DFT results

According to the study of a defect (r2SCAN, against HSE06's band edges), the Fe interstitial in Al2SnO5 in Cmcm, orthorhombic has an E_f(defect) at E_F = (E_V + E_C)/2 for the most favorable chemical potentials of 0.38 eV and an interstitial formation energy at mid-gap (elemental reference) of 0.30 eV.
According to r2SCAN+rVV10, CaGeF6 in Fm-3m, cubic has a formation enthalpy of -3.31 eV/atom.
At the r2SCAN+D4 level, 1T-iridium ditelluride shows an E_exf of 45.3 meV/Å² and an exfoliation energy excluding the vdW contribution of 26.89 meV/Å².
At the HSE06 level, HP3-silicon disulfide shows a computed band gap of 4.20 eV.